First-principles data

LiBeB2N3 in Cm was studied in DFT-HSE06, where its theoretical direct band gap equals 4.50 eV.

Within r2SCAN+rVV10, Na2SiAs2 in Ibam is found to have a theoretical direct band gap of 1.20 eV.

Within DFT-HSE06, In2Se5 in I4/m is found to have a theoretical direct band gap of 2.16 eV.

potassium dimolybdate in P21/c was studied in r2SCAN+rVV10, where its theoretical direct band gap equals 3.07 eV.

Within DFT-HSE06, CsPbF3 in R3c is found to have a theoretical direct band gap of 4.78 eV.

RhTe6Cl3 in R-3c was studied in r2SCAN+D4, where its theoretical direct band gap equals 1.42 eV.

Be2AlF7 in P63/m was studied in DFT-HSE06, where its theoretical direct band gap equals 10.53 eV.

Within DFT-HSE06, Cs2CuTiCl6 in I4/mmm is found to have a theoretical direct band gap of 2.70 eV, a calculated density of 3.63 g/cm^3 and an energy relative to competing phases of 32 meV per atom.

gallium(I) tetrachloroaluminate in I-42m was studied in DFT-HSE06, where its theoretical direct band gap equals 5.07 eV.

Within r2SCAN+rVV10, Tl3LaCu2Se4 in C2/m is found to have a theoretical direct band gap of 1.26 eV.

Within DFT-HSE06, CuAlGeS4 in I-4 is found to have a theoretical direct band gap of 2.89 eV.

ScGaHfS5 in P-3m1 was studied in r2SCAN+rVV10, where its theoretical direct band gap equals 0.89 eV.

alpha-Mg3Bi2 in P-3m1 was studied in DFT-r2SCAN, where its theoretical direct band gap equals 0.42 eV.

Within DFT-HSE06, KGeSiH in C2/m is found to have a theoretical direct band gap of 1.83 eV.

BaBeAlI7 in P1 was studied in DFT-HSE06, where its theoretical direct band gap equals 3.84 eV and its theoretical band gap including spin-orbit coupling equals 3.65 eV.

Within DFT-HSE06, Zr2Se3S3 in Pm is found to have a theoretical direct band gap of 1.34 eV.